Calculated properties

We ran GGA-PBEsol on ordered SrPt2Ga1.5Al0.5 in #115 ([001] axis strained uniaxially by +1%) and found that its atomic volume is 19 Å3/atom.
When NaF5 in #141 is calculated with revTPSS, the computed lowest direct band-gap energy E_dir is 1.150 eV.
We ran GGA-PBEsol on PbCd2SSe2 in #156 and found that its theoretical density is 7.406 g cm⁻³, its avg. NN distance r_NN is 2.812 Å, its unit-cell parameter a is 4.033 Å, its length of lattice vector c is 19.80 Å and its average nearest-neighbor distance at the 6-coordinate Cd site is 2.789 Å.
When TaCoSn in #189 is calculated with r2SCAN meta-GGA, the formation energy from the elements is 0.1 eV per atom.